Task: estimate the DFT-PBE result for a (11-20)-oriented trigonal ordered In0.25Ga0.25Al0.5N surface [P3m1] (6.5 Å film).
Answer: average distance from each atom to its closest neighbor 1.884 Å, distance between the top and bottom atomic planes of the slab 5.427 Å and smallest interatomic separation 1.802 Å